| compound | case | functional | remark | result |
|---|---|---|---|---|
| amorphous SiO2 with an areal fluorine density of 4.1 atoms/nm² | etch step (*O)SiF3 + ClF3(g) → *OClF2 + SiF4(g) (ClF3 breaking the last Si-O back bond; once the site has reacted with 2 HF), four-coordinate Si site, Si-F = 1.56/1.57/1.57 Å and Si-O = 1.60 Å in the initial state, 1.60 Å bond dissociates, 1.45 nm² periodic cell | r2SCAN+rVV10 | not checked against measurements; one patch of a glass that a learned potential made; one site of one small amorphous model; the surface is metastable, as it has a lower form | E_ads of the reactant (negative if bound) -0.48 eV; overall reaction energy (isolated reactants to isolated products) 0.38 eV; ΔEr for the most favorable site identified (isolated reactants → isolated products) -0.67 eV; reaction energy before product desorption (relative to isolated reactants) 0.00 eV |
| (0001) face of β-Si3N4 bearing 6.0 NH2 and 6.0 NH per 100 Å² | reaction Si-N-H* + WF6 → Si-N-WF5* + HF (next cycle's ligand exchange; following N-H* + SiCl4 → N-SiCl3* + HCl and then N-SiCl3* + NH3 → N-SiCl2(NH2)* + HCl and then N-SiCl2(NH2)* + NH3 → N-SiCl(NH2)2* + HCl and then N-SiCl(NH2)2* + NH3 → N-Si(NH2)3* + HCl; the grafted Si is bonded to one NH of the surface), periodic cell with a 1.50 nm² cross section | HSE06-D3(BJ)//r2SCAN+rVV10 | not checked against measurements | E_ads before reaction (negative = bound) -1.04 eV; overall reaction energy ΔE (isolated reactants → isolated products) -0.10 eV; reaction energy ΔEr before product desorption, referenced to the separated reactants -0.53 eV; ΔE_des (gaseous product) 0.44 eV |
| germanium (100)-(2×1) with a single chlorine on each dimer atom | etch step (*Ge)GeCl3 + Br(g) → *Ge• + GeBrCl3(g) (Br• breaking the last Ge-Ge back bond; once the site has reacted with 2 Cl2), lateral cell area of 1.28 nm² | HSE06-D3(BJ)//r2SCAN+rVV10 with a ωB97M-V cluster correction | not checked against measurements; includes the strain of a crowded layer; without the halogen atom's spin-orbit coupling | reactant adsorption energy before reaction (negative means binding) -0.19 eV |
| hydrogen-terminated silicon (110) with one Si-H bond per top-layer atom | etch step (*Si)(*SiH)2Si• + CHF3(g) → (*Si)(*SiH)2SiF + CHF2(g) (the dangling bond taking F from CHF3), periodic slab with a lateral area of 1.25 nm² | HSE06-D3(BJ)//r2SCAN+rVV10 with a ωB97M-V cluster correction | not checked against measurements | E_ads of the reactant (negative if bound) -0.14 eV; overall reaction energy (isolated reactants to isolated products) -0.31 eV; reaction energy before product desorption (relative to isolated reactants) -0.43 eV; E_des of the gaseous product 0.12 eV |
| otherwise clean AlN(11-20) | reaction NH3(g) + Cl* → NH2* + HCl(g) (exchange with a surface group; the molecule's H atom bonds to the surface group's Cl atom, and the rest of the molecule stays on the surface) at a surface Al atom, a neighbouring N bears H, 1.07 nm² cell | rev-vdW-DF2//r2SCAN+rVV10 | not checked against measurements | E_ads before reaction (negative = bound) -1.73 eV; overall reaction energy ΔE (isolated reactants → isolated products) 0.85 eV |
| hydroxylated α-Al2O3(0001) surface bearing 15.3 bridging OH per nm² | reaction O-SiH2(NEt2)* + H2O → O-SiH2(OH)* + HNEt2 (co-reactant's ligand exchange; following O-H* + SiH2(NEt2)2 → O-SiH2(NEt2)* + HNEt2; the grafted Si is bonded to one O of the surface), periodic cell with a 1.37 nm² cross section | r2SCAN+rVV10 | not checked against measurements | E_ads before reaction (negative = bound) -0.70 eV; overall reaction energy ΔE (isolated reactants → isolated products) -0.36 eV; E(separated products) − E(separated reactants) at the best site found -0.42 eV; reaction energy ΔEr before product desorption, referenced to the separated reactants -0.99 eV; ΔE_des (gaseous product) 0.64 eV |
| bare monoclinic HfO2(-111) | reaction WF6 → WF5* + F* (dissociative adsorption), 1.31 nm² slab cell | r2SCAN+rVV10 | not checked against measurements | reactant adsorption energy (negative if bound) -2.70 eV; ΔE_rxn from the separated reactants to the product -2.76 eV; energy of the product at the best site found, relative to the separated reactants -2.96 eV |